First-principles data

With SOGGA11, we obtain for tetragonal ZnAu3V2 (P4/mmm, tetragonal) (at the lattice parameters of V2Pt3Zn) an electronic density of states near the Fermi level (within about 0.2 eV) of 0.918 states/eV per atom.
Calculations on trigonal AlGa4InN6 (P3, trigonal) (ε_[0001] = -1.5%, uniaxial) with HSE06 yield a computed Eg^dir of 3.054 eV and a median energy of optical transitions of 9.003 eV.
Calculations on rhombohedral SrB2S4 (R-3, rhombohedral) (+3% (0001) biaxial strain) with AM05 yield a computed Eg^dir of 2.946 eV.
Calculations on chalcopyrite InAuSe2 with r2SCAN (remark: without LO-TO splitting) yield a highest phonon wavenumber at q = 0 (without LO–TO splitting) of 203 cm^-1.
With SOGGA, we obtain for hexagonal MoV2Se6 (P-6m2, hexagonal) (ε_[11-20] = +2%, uniaxial) a largest local magnetic moment (spin contribution) of 0.834 μ_B.
Calculations on rhombohedral PdSrSb2O6 (R3, rhombohedral) with vdW-DF2 yield a ΔHf of -1.51 eV/atom.
With r2SCAN+rVV10, we obtain for hexagonal ordered VSe1.5Te0.5 (P-6m2, hexagonal) a cell volume per atom of 22.0 Å^3/atom.
Calculations on trigonal Mo2HfSe2Te4 (P3m1, trigonal) with PET-OMAD-S (machine-learned potential) (remark: doubtful: it includes the strain energy of another functional's geometry) yield a ΔHf of -0.56 eV/atom.
Calculations on rhombohedral Zn5Mg2S4Se3 (R3m, rhombohedral) with HSE06 yield a computed E_gap of 2.78 eV.
Calculations on C16H22Br6F2As2Sn (P-1) with DD-RSH-CAM yield a computed Eg^dir of 3.775 eV.
With HSE06, we obtain for tetragonal TaCs2Cl4I2 (I4/mmm, tetragonal) a computed E_gap of 0.00 eV.
Calculations on cubic SiO2 (Ia-3d, cubic) (+0.75% (111) biaxial strain) with BKS (force field) yield an E_strain of 0.803 meV per atom and an average in-plane stress (tensile positive) of 1.005 GPa.
With HSE06, we obtain for orthorhombic NbSrNO2 (Ima2, orthorhombic) (external pressure of 10 GPa) a cell volume per atom of 12.6 Å^3/atom.
Calculations on HgSe2 (Fm-3m) (on the lattice of ZnSe2) with rSCAN yield an electronic density of states near the Fermi level (within about 0.2 eV) of 0.644 states/eV per atom and a Fermi-surface average of vF of 7.567 10⁵ m/s.
With MACE-MPA-0 (machine-learned potential), we obtain for orthorhombic Cu2V (Cmcm, orthorhombic) a cell volume per atom of 12.5 Å^3/atom.
With PBEsol, we obtain for LuGaH4F2 (I4/mmm) a computed E_gap of 1.78 eV.
With MACE-MPA-0 (machine-learned potential), we obtain for monoclinic AuV (P21/m, monoclinic) (remark: doubtful) a ΔHf of -0.01 eV/atom.
With HSE06, we obtain for hexagonal Ga2Ni3Sc (P63/mmc, hexagonal) (ε_[0001] = -2%, uniaxial) a cell volume per atom of 13.3 Å^3/atom.
Calculations on tetragonal Rh2MoTaTi2 (P4mm, tetragonal) with RPA@r2SCAN (remark: doubtful: it includes the strain energy of another functional's geometry) yield a ΔHf of -0.34 eV/atom.
With r2SCAN+D3(BJ), we obtain for trigonal HfSTe (P3m1, trigonal) a length of lattice vector a of 3.791 Å, a lattice parameter c of 19.08 Å, a calculated density of 7.093 g cm⁻³ and a mean NN distance of 2.650 Å.
Calculations on hexagonal MnSr3N3 (P63/m, hexagonal) (ISPIN = 1) with HSE06 yield a computed E_gap of 0.00 eV.
With HSE06, we obtain for trigonal Mg5ZnSe4Te2 (P3m1, trigonal) a computed Eg^dir of 1.777 eV.
With LDA (VWN), we obtain for tetragonal Fe2NpSi2 (I4/mmm, tetragonal) (biaxially strained by +4.5% in the (001) plane, cell otherwise fixed) an electronic density of states near the Fermi level (within about 0.2 eV) of 3.511 states/eV per atom and a largest local magnetic moment (spin contribution) of 0.000 μ_B.
With PET-MAD-S 1.6 (machine-learned potential), we obtain for tetragonal TiHfGe (P4/nmm, tetragonal) (remark: without LO-TO splitting) a highest phonon wavenumber at q = 0 (without LO–TO splitting) of 335 cm^-1.
With PET-OMat-S (machine-learned potential), we obtain for Ti3Ni4Ge4 (Immm) a ΔHf of -0.56 eV/atom.
Calculations on rhombohedral Al4InN2Sb3 (R3m, rhombohedral) with vdW-DF-cx (remark: doubtful: it includes the strain energy of another functional's geometry) yield a ΔHf of -0.08 eV/atom.
Calculations on hexagonal AlMnLa3S7 (P63, hexagonal) (magnetic ordering: ferromagnetic) with TM (remark: doubtful: it includes the strain energy of another functional's geometry) yield a ΔHf of -1.86 eV/atom.
With MACE-MPA-0 (machine-learned potential), we obtain for orthorhombic CdMn3O4 (Pmmm, orthorhombic) (remark: not the ground state) a lowest ω_opt(Γ) (< 0 if imaginary) of 104.8 cm^-1.
With r2SCAN, we obtain for tetragonal FeRh5 (P4/mmm, tetragonal) a magnetization M of 0.00 μB/atom.
With PBEsol, we obtain for tetragonal AuCsBr3 perovskite (I4/mmm, tetragonal) a conduction-band effective mass of 0.12 m_0.
Calculations on trigonal ordered TiSe0.25Te1.75 (P3m1, trigonal) with LDA (remark: doubtful: it includes the strain energy of another functional's geometry) yield a ΔHf of -0.63 eV/atom.
With AM05, we obtain for cubic Cu4IrW (F-43m, cubic) a ΔHf of 0.11 eV/atom.